First-principles data

Compound; Space group; Theory; Remark; ΔH_mix relative to Cu3Al (Fm-3m) and Cu3In (Fm-3m) [meV per atom]
Cu9AlIn2; Immm; DFT-LDA; doubtful: it includes the strain energy of another functional's geometry; -1.559